calcium gold bismuth oxide Ca4AuBiO (I4mm), 197Au Mössbauer effect
functional: r²SCAN+rVV10
electric quadrupole splitting at the gold nucleus: 2.93 mm/s
zz component of the Au electric-field-gradient tensor in its principal axis system: 27.7 ×10²¹ V/m²
EFG asymmetry (Au): 0.00

Co-Ir-Pt compound CoIrPt14 (Amm2)
functional: r2SCAN
mean atoms-in-molecules (AIM) charge on Co: 0.78 e
mean atoms-in-molecules (AIM) charge on Ir: 0.06 e
mean atoms-in-molecules (AIM) charge on Pt: -0.06 e

Mo-Rh-Pt compound MoRh2Pt (Amm2)
functional: r2SCAN
zz component of the Pt electric-field-gradient tensor in its principal axis system: -2.27 ×10²¹ V/m²
EFG asymmetry (Pt): 0.86

Sr5Si2N6 (C2/c), conduction electrons
functional: r²SCAN with spin–orbit coupling
(S²σ/τ)_max at T = 900 K: 12 ×10¹⁰ W/(m K² s)

Ag-In compound AgIn5 (Cmmm)
functional: r2SCAN
E_hull: 71 meV atom⁻¹

W-Mn-Pt compound WMnPt6 (P4/mmm)
functional: r²SCAN with spin–orbit coupling
MCA constant: 0.078 MJ/m³
E_MAE: 0.059 meV per magnetic atom

R-3m CdCN2(01-12) on Fm-3m PbSe(110)
functional: r²SCAN+rVV10 with HSE06 band edges
remark: this method missed its lab check
conduction-band offset (CdCN2 minus PbSe): 2.33 eV

Na3VO4·3H2O (R3), oxygen vacancy (Vac_O), Wyckoff position 3a (0, 0, 0.81)
functional: HSE06
remark: further charges may be stable
(+/2+) thermodynamic transition level above the valence band edge: 3.42 eV
(+/2+) thermodynamic transition level below the conduction band edge: 2.28 eV
(0/+) thermodynamic transition level above the valence band edge: 3.72 eV

RbH2PO4·H2O (P21/c), holes
functional: HSE06 with spin–orbit coupling
remark: The holes are so heavy that they may hop rather than move in bands, which the calculation assumes
(S²σ/τ)_max at T = 300 K: 2.6 ×10¹⁰ W/(m K² s)

a-Co0.47B0.27Fe0.13Hf0.13
functional: r2SCAN
remark: a learned potential made the glass; the density missed its lab check
mean coordination by solid-angle shells: 11.620
mean bond length by solid-angle shells: 2.458 Å

Mg-Rh-Ir-In compound Mg3Rh2IrIn3 (P-62m)
functional: r2SCAN
zz component of the Ir electric-field-gradient tensor in its principal axis system: -2.67 ×10²¹ V/m²
EFG asymmetry (Ir): 0.00

stibnite Sb2S3 (Pnma), Cr on Sb's site, site 4c at 0.35 0.25 0.97
functional: r²SCAN+rVV10 with HSE06 band edges
PL FWHM (300 K, hole capture, initial charge -1): 0.41 eV

MgInGaSe4 (I-4)
functional: r²SCAN+rVV10 and r²SCAN
polaron-renormalized hole effective mass: 1.1 m₀

BaSiAs2 (I-42d)
functional: r²SCAN+rVV10
u_rms of Ba along c at 298 K: 0.124 Å
rms vibrational amplitude of barium in a direction perpendicular to c at 298 K: 0.102 Å
u_rms of Si along c at 298 K: 0.095 Å
rms vibrational amplitude of silicon in a direction perpendicular to c at 298 K: 0.089 Å
u_rms of As along c at 298 K: 0.125 Å
rms vibrational amplitude of arsenic in a direction perpendicular to c at 298 K: 0.089 Å

fcc Ni(110)/cubic Sc4C3(110) junction
functional: r²SCAN+rVV10
remark: this method failed a lab check: work of separation
work of separation (WoS): 3.49 J/m^2

Nb9Te8 (P1)
functional: r2SCAN
universal anisotropy index A^U: 1.6

BaAuTeF (P4/nmm)
functional: HSE06 with spin–orbit coupling
600 K thermoelectric power (TEP) without doping: -248 uV/K

IrCuAl2 (Cmme)
functional: r2SCAN
zz component of the Ir electric-field-gradient tensor in its principal axis system: -6.51 ×10²¹ V/m²
EFG asymmetry (Ir): 0.69
Ir quadrupolar coupling magnitude: 128 MHz
highest zero-field quadrupole resonance frequency of the Ir nuclei: 69.0 MHz

perovskite KMgF3 (Pm-3m), S on F's site, in the growth that favours it most
functional: r²SCAN with HSE06 band edges
remark: further charges may be stable
defect formation energy of the +3 charge state for EF at the valence band edge: -3.13 eV
defect formation energy of the +2 charge state for EF at the valence band edge: -1.57 eV
defect formation energy of the +1 charge state for EF at the valence band edge: 0.26 eV

scandium tungsten iridium boride Sc2WIr5B2 (P4/mbm)
functional: r2SCAN
EFG asymmetry (B): 0.04

GeIrS (P21/c), 193Ir Mössbauer spectrum
functional: r2SCAN
electric quadrupole splitting at the iridium nucleus: 2.65 mm/s
zz component of the Ir electric-field-gradient tensor in its principal axis system: 17.0 ×10²¹ V/m²
EFG asymmetry (Ir): 0.27

indium gallium oxide In3GaO6 (Ia-3), gallium self-interstitial (Ga_i), in the growth regime where the defect forms most readily
functional: r²SCAN with HSE06 band edges
remark: further charges may be stable
formation energy with the Fermi level at midgap: -0.50 eV

BaW2TeO9 (P21), tellurium-on-barium antisite defect (Te_Ba), in the growth regime where the defect forms most readily
functional: r²SCAN with HSE06 band edges
remark: further charges may be stable
defect formation energy of the +4 charge state for EF at the valence band edge: -5.33 eV
defect formation energy of the +3 charge state for EF at the valence band edge: -3.70 eV
defect formation energy of the +2 charge state for EF at the valence band edge: -3.77 eV
defect formation energy of the +1 charge state for EF at the valence band edge: -0.76 eV
defect formation energy of the 0 charge state for EF at the valence band edge: 2.08 eV

potassium gold arsenide K2AuAs (Cmcm)
functional: r²SCAN+rVV10
Au quadrupolar coupling magnitude: 665 MHz
highest zero-field quadrupole resonance frequency of the Au nuclei: 334 MHz